We ran HSE12 on a slab model of the (10-10) surface of La3IrNi2Zn3 (approximately 12 Å thick, indexed in the unit cell of the ordered structure) and found that its mean density of states in a window of roughly ±0.2 eV centred on EF is 0.525 states/eV per atom. When the (110) surface of tetragonal LaScZn2 (space group #123) (film 7.3 angstroms in thickness) is calculated with HSE06 hybrid DFT, the mean density of states in a window of roughly ±0.2 eV centred on EF is 0.670 states/eV per atom. We ran GAM on the (110) surface of tetragonal ZrTi2Ru3 (space group #123) (film 8.8 angstroms in thickness) and found that its mean density of states in a window of roughly ±0.2 eV centred on EF is 0.765 states/eV per atom. We ran r2SCAN meta-GGA on the (100) surface of tetragonal Au4In2SnSb (space group #139) (film 11.2 angstroms in thickness) (remark: doubtful) and found that its mean density of states in a window of roughly ±0.2 eV centred on EF is 0.427 states/eV per atom.